We ran DD-PBE0 on HSE06 geometries on Mg on B's site in h-BN [P63/mmc] (at the measured lattice, charge +1, spin 1, about C3v symmetry, nucleus: B with 3 N at 1.44 to 1.45 Å, 3.43 Å from the atom with the most spin, mean of 3 alike) and found that its isotropic component of the boron-11 hyperfine interaction is 0.02 MHz, its b(¹¹B) (A∥ = a + 2b) is 0.31 MHz, its ¹¹B quadrupolar coupling constant CQ is 3.74 MHz and its spin density integrated over the atom's Voronoi cell is 0.000 electrons.